Crystal & Symmetry & expt. & Functional & Result \\
\hline
MgCoNi & Cmcm & - & r2SCAN meta-GGA & mass per unit volume 6.01 g cm⁻³; energy relative to the most stable decomposition products 33 meV per atom; cohesive energy of the solid 3.75 eV per atom; density of states at the Fermi level 0.55 per eV per atom \\
Pt$_2$KS$_3$ & P$\bar{3}$m1 & Pt2KS3 (phase not stated): density 6.44 g/cm³ (288 K) & r2SCAN+rVV10 & mass per unit volume 6.41 g cm⁻³; energy relative to the most stable decomposition products -29 meV per atom; cohesive energy of the solid 4.49 eV per atom \\
Zn$_2$La$_3$ & P4/mbm & - & r2SCAN meta-GGA & mass per unit volume 6.23 g cm⁻³; energy relative to the most stable decomposition products 74 meV per atom; cohesive energy of the solid 3.15 eV per atom; density of states at the Fermi level 1.31 per eV per atom \\
Pd3P2S8 & P-3m1 & - & r2SCAN+rVV10 & mass per unit volume 3.57 g cm⁻³; energy relative to the most stable decomposition products -42 meV per atom; cohesive energy of the solid 3.83 eV per atom \\